First-principles data

- Zr6ZnGa (space group P4/mmm): r2SCAN Im ε_inter at ħω = 0.5 eV 66, Im ε_inter at ħω = 0.75 eV 61, Im ε_inter at ħω = 1 eV 53, Im ε_inter at ħω = 1.25 eV 43, Im ε_inter at ħω = 1.5 eV 35, Im ε_inter at ħω = 2 eV 23